DFT results

crystal & system & functional & remark & result \\
\hline
clean Si(001)-2×1, with one As atom in the nearest like top site that isn't bonded to the site & reaction SiH4(g) → SiH3* + H* (dissociative adsorption) at the two atoms of one dimer (bare Si and bare Si), 2.36 nm² cell & RPBE//r2SCAN+rVV10 & r2SCAN+rVV10 missed its lab check on barriers & activation energy from the adsorbed state 0.16 eV; energy of the transition state above the separated reactants 0.32 eV; reverse barrier height E$_{b}$,rev 2.07 eV; overall activation energy, largest rise from any state to a later one 0.32 eV \\
unsupported (112) nanosheet comprising 7 cationic layers of t-HfO$_{2}$ (P42/nmc) & indexed on a 3.6 × 3.6 × 5.2 Å cell, bare & r2SCAN+rVV10 & not checked against measurements; the film left that phase as it relaxed, and what it became depends on the search; the k-mesh can miss a band edge & E$_{vac}$ − E$_{VBM}$ at the surface with the higher E$_{vac}$ 6.71 eV; ionization potential (IP) at the face with the lower vacuum level 6.53 eV; χ (face with higher E$_{vac}$) 2.45 eV; electron affinity relative to the lower of the film's two vacuum levels 2.28 eV; calculated E$_{gap}$ (counting any surface states) 4.25 eV \\